{"compound": "HfVN2", "space_group": "P-6m2", "system": "(11-20) surface plane, 7.3 Å film", "method": "MACE-MPA-0 (machine-learned potential)", "E_surf [J m-2]": 1.9}
{"compound": "YSc4N5", "space_group": "C2/m", "system": "(100) surface plane, 13.9 Å film", "method": "PET-OMat-S+D3(BJ) (machine-learned potential)", "E_surf [J m-2]": 3.3}